DFT results

BEEF-vdW gives PdPtIn$_{2}$ (No. 225) a heat of formation of -0.44 eV per atom.
mBJ predicts that Mg$_{5}$ZnO$_{6}$ (No. 123) (biaxially strained by +1% in the (001) plane) has a theoretical band gap of 4.63 eV.
r²SCAN+SOC gives Ga$_{4}$AlSb$_{4}$As (No. 119) a hole effective mass (harmonic mean over directions) of 0.070 m₀.
WC predicts that RbAuSeS (No. 26) has a mean atomic volume of 26.8 A^3/atom.